DFT results

Within r²SCAN+rVV10, a surface Mo atom (bonded to H and 10 Mo, and to Si of the adsorbate; 0.1 Å above the adsorbate-free surface's top heavy atom; one of 3 alike) beside the adsorbed product of the step SiH3* → SiH2* + H* (earlier: SiH4 dissociates at its bond to H) on uncovered (110) face of molybdenum (coverage = 0.89/nm2) (remark: the product may have lower forms) is found to have a molybdenum–hydrogen bond length of 1.98 Å, a Mo-Mo bond length (min) of 2.71 Å, a maximum bond distance r_max(Mo–Mo) of 3.22 Å and a surface–adsorbate Mo–Si bond length of 2.47 Å.